Simulation summary

1. β-Si3N4(0001) with 6.0 NH2 and 6.0 NH per nm², C atom (in C3H12HfN3; bonded to 3 H and N) of the adsorbed product of the step N-Hf(NH2)(NEtMe)2* + NH3 → N-Hf(NH2)2(NEtMe)* + HNEtMe (earlier: Hf(NEtMe)4 binds at N-H and loses NEtMe as HNEtMe, then NH3 replaces the grafted group's NEtMe with NH2, releasing HNEtMe), coverage 0.67 per nm²: HSE06 ΔSCF on r2SCAN+rVV10 geometries (remark: not checked against measurements; the product may have lower forms) carbon 1s core-level shift (CLS) from the C site with 3 H and one N as nearest neighbours in an isolated Hf(NEtMe)4 molecule -1.29 eV
2. amorphous SiO2 bearing 4.1 OH groups per square nanometer, C atom (in C3H9HfNO; bonded to 3 H and N) of the adsorbed product of the step (O)2Hf(NEtMe)2* + H2O → (O)2Hf(NEtMe)(OH)* + HNEtMe (earlier: Hf(NEtMe)4 binds at O-H and loses NEtMe as HNEtMe, then the grafted group loses NEtMe as HNEtMe to another O-H), coverage = 0.69/nm2: PBEsol ΔSCF on r2SCAN+rVV10 geometries (remark: not checked against measurements; one small patch, and a learned potential made the glass; the surface is metastable, as it has a lower form; the product may have lower forms) carbon 1s core-level shift (CLS) from the C site with 3 H and one N as nearest neighbours in an isolated Hf(NEtMe)4 molecule 0.18 eV
3. hydroxylated m-HfO2(-111) with terminal and bridging OH coverages of 2.3 and 2.3 nm⁻², C atom (in C6H18HfN3O3; bonded to 3 H and N; one of 5 alike) of the adsorbed product of the step O-Hf(NMe2)3* + O3 → O-Hf(NMe2)2(NMeCH2-OOOH)* (earlier: Hf(NMe2)4 binds at O-H and loses NMe2 as HNMe2), coverage = 0.76/nm2: HSE06 ΔSCF on r2SCAN+rVV10 geometries (remark: not checked against measurements; the product may have lower forms) C 1s XPS peak shift in binding energy, with C bonded to 3 H and one N in vapor-phase Hf(NMe2)4 set to zero -0.73 eV
4. hydroxylated m-ZrO2(-111) at a bridging OH coverage of 4.5 nm⁻², C atom (in C6H5S; bonded to H and 2 C; one of 5 alike) of reacted PhSH (split into C6H5S (on Zr) and H (on O)), coverage = 0.75/nm2: PBEsol ΔSCF on r2SCAN+rVV10 geometries (remark: not checked against measurements; other products may be lower) core-level C 1s binding-energy shift (relative to C bonded to H and 2 C in gaseous PhSH, 1.39 and 1.40 Å from its heavy neighbours) -1.37 eV
5. bare Ru(0001), C atom (in C14H17Ru; bonded to H, 2 C and Ru, and to Ru of the surface; one of 2 alike) of the adsorbed product of the step Ru(EtCp)2 → C14H17Ru* + H* (Ru(EtCp)2 dissociates at a C-H bond of an ethyl's CH3), coverage 0.99 per nm²: r2SCAN ΔSCF on r2SCAN+rVV10 geometries (remark: not checked against measurements; the product may have lower forms) C 1s XPS chemical shift vs. C bonded to H, 2 C and Ru in the free Ru(EtCp)2 molecule (non-hydrogen neighbours at 1.43, 1.43 and 2.18 Å), after addition of the work function of the adsorbate-free surface 0.39 eV, initial-state part of the C 1s shift (relative to C bonded to H, 2 C and Ru in gaseous Ru(EtCp)2, 1.43, 1.43 and 2.18 Å from its heavy neighbours, after adding the adsorbate-free surface's work function) 2.50 eV, final-state (screening) part of the C 1s shift (relative to C bonded to H, 2 C and Ru in gaseous Ru(EtCp)2, 1.43, 1.43 and 2.18 Å from its heavy neighbours, after adding the adsorbate-free surface's work function) -2.11 eV
6. amorphous Al2O3 bearing 7.2 OH groups per square nanometer, C atom (bonded to 3 H and B; C-B 1.62 Å; one of 2 alike) of intact adsorbed BMe3, coverage = 0.90/nm2: PBEsol ΔSCF on r2SCAN+rVV10 geometries (remark: not checked against measurements; one small patch, and a learned potential made the glass; the surface is metastable, as it has a lower form) core-level C 1s binding-energy shift (relative to C bonded to 3 H and B in gaseous BMe3) -1.66 eV
7. pristine NiAl (110) facet, C atom (bonded to 3 H and C; one of 3 alike) of intact adsorbed tBuNH2, coverage = 1.08/nm2: PBEsol ΔSCF on r2SCAN+rVV10 geometries (remark: not checked against measurements; the hole is probably overscreened in this small cell) core-level C 1s binding-energy shift (relative to C bonded to 3 H and C in gaseous tBuNH2, after adding the adsorbate-free surface's work function) -0.49 eV
8. adsorbate-free Co(0001), C atom (bonded to 3 H and C) of intact adsorbed EtOH, coverage = 1.19/nm2: r2SCAN ΔSCF on r2SCAN+rVV10 geometries (remark: not checked against measurements; the hole is probably overscreened in this small cell) core-level C 1s binding-energy shift (relative to C bonded to 3 H and C in gaseous EtOH, after adding the adsorbate-free surface's work function) -0.74 eV, final-state (screening) part of the C 1s shift (relative to C bonded to 3 H and C in gaseous EtOH, after adding the adsorbate-free surface's work function) -2.18 eV
9. bare Mo(110), C atom (bonded to N and 2 C, and to Mo of the surface; C-N 1.40 Å, C-C 1.41 to 1.45 Å, C-surface Mo 2.19 Å) of intact adsorbed benzotriazole, coverage 0.89 per nm²: RPBE ΔSCF on r2SCAN+rVV10 geometries (remark: not checked against measurements) core-level C 1s binding-energy shift (relative to C bonded to N and 2 C in gaseous benzotriazole, 1.38, 1.40 and 1.41 Å from its heavy neighbours, after adding the adsorbate-free surface's work function) -1.21 eV
10. 4H-SiC, F_{C} defect, 4H polytype, charge -1, on the C site with 4 Si at 1.88 to 1.90 Å, atom: C with 4 Si at 1.85 to 1.89 Å, 2.6 Å from the defect: r2SCAN ΔSCF (remark: such values missed their lab check) ΔEB(C 1s) relative to the same site in the perfect lattice -0.54 eV, C 1s core-level shift with respect to the site-averaged pristine bulk value -0.51 eV, initial-state contribution to the C 1s core-level shift relative to the same site in the perfect crystal -0.47 eV, core-hole screening component of the carbon 1s XPS chemical shift vs. the same crystallographic site in the defect-free crystal -0.07 eV
11. clean C54-TiSi2(001), C atom (bonded to 3 H and C) of intact adsorbed EtOH, coverage = 0.64/nm2: RPBE ΔSCF on r2SCAN+rVV10 geometries (remark: not checked against measurements; the thin slab distorts; the surface is metastable, as it has a lower form; the hole is probably overscreened in this small cell) core-level C 1s binding-energy shift (relative to C bonded to 3 H and C in gaseous EtOH, after adding the adsorbate-free surface's work function) -0.96 eV
12. adsorbate-free Al(111), C atom (in C2H6In; bonded to 3 H and In; one of 2 alike) of reacted InMe3 (split into C2H6In (on Al) and CH3 (on Al)), coverage = 0.91/nm2: PBEsol ΔSCF on r2SCAN+rVV10 geometries (remark: not checked against measurements; other products may be lower) C 1s CLS (ref.: C bonded to 3 H and In in InMe3 gas, WF of adsorbate-free surface added) -1.91 eV